{"compound": "an O vacancy with added H and F near the interface of amorphous HfO2 on amorphous InGaZn4O7", "system": "0.2 Å into the amorphous HfO2 from interface 1", "method": "TASK", "remark": "one site in one model; one charge is only metastable; includes a wider rearrangement of the stack; the same calculation in HSE06 missed its lab check", "Et − Ev (+2/0), a-InGaZn4O7 [eV]": 2.86}
{"compound": "an O vacancy near the interface of amorphous Al2O3 on amorphous InGaZn4O7", "system": "0.1 Å into the amorphous Al2O3 from interface 1, at a site bonded to 2 Al + 2 Zn", "method": "HISS", "remark": "one site in one model; a nearby site is lower; a lower state of another sort isn't counted; not converged with the cell's size; a lower structure may be missing; the same calculation in HSE06 missed its lab check", "Et − Ev (+2/0), a-InGaZn4O7 [eV]": 3.31}